Computed values

As1 Ga1 in F4̄3m, O interstitial at the Ga-core Lomer dislocation, Burgers vector 1/2⟨110⟩, line along ⟨110⟩, glide plane (001), core structure: 5/7 ring, one defect per 16.0 Å of line by HSE06 on r2SCAN geometries (remark: the same calculation in r2SCAN missed its lab check in Si; may be much too strong, as the cell's other dislocations add to the shear; the crystal between the cell's cores is strongly sheared) => dislocation binding energy of the defect with charge 0, positive if attractive 1.59 eV
Si in Fd-3m, Se on Si's site at the 30° Shockley partial, Burgers vector 1/6⟨112⟩, line along ⟨110⟩, glide plane (111), core structure: glide set, with its core atoms paired along the line, one defect per 15.4 Å of line by dielectric-dependent r2SCAN hybrid on r2SCAN geometries (remark: the same calculation in r2SCAN missed its lab check) => segregation energy from the bulk (charge state +1) to the dislocation core (charge state 0), Fermi level at mid-gap, sign chosen so that positive means attraction 0.78 eV
C1 Si1 in F4̄3m, N substituting for Si at the Si core of a 30° Shockley partial, Burgers vector 1/6⟨112⟩, line along ⟨110⟩, glide plane (111), core structure: glide set, with its core atoms paired along the line, one defect per 12.3 Å of line by HSE06 on r2SCAN geometries (remark: the same calculation in r2SCAN missed its lab check in Si) => dislocation binding energy of the defect with charge +1, positive if attractive 2.89 eV, dislocation binding energy of the defect with charge 0, positive if attractive 3.28 eV
Ge in Fd3̄m, S substituting for Ge at the 90° Shockley partial, Burgers vector 1/6⟨112⟩, line along ⟨110⟩, glide plane (111), core structure: glide set, with the double-period reconstruction, one defect per 16.1 Å of line by HSE06 on r2SCAN geometries (remark: the same calculation in r2SCAN missed its lab check in Si; an electronic state is unsure) => segregation energy from the bulk (charge state +1) to the dislocation core (charge state 0), Fermi level at mid-gap, sign chosen so that positive means attraction 1.49 eV, dislocation binding energy of the defect with charge 0, positive if attractive 1.54 eV
Al1 As1 in F4̄3m, substitutional B on the Al site at the Al core of the undissociated 60° dislocation, Burgers vector 1/2⟨110⟩, line along ⟨110⟩, glide plane (111), core structure: glide set, with a 5/7 ring and a single period, one defect per 16.1 Å of line by HSE06 on r2SCAN geometries (remark: the same calculation in r2SCAN missed its lab check in Si) => dislocation binding energy for a Fermi level 0.43 eV above the valence band maximum, positive if attractive 0.91 eV, dislocation binding energy for a Fermi level 1.48 eV above the valence band maximum, positive if attractive 0.99 eV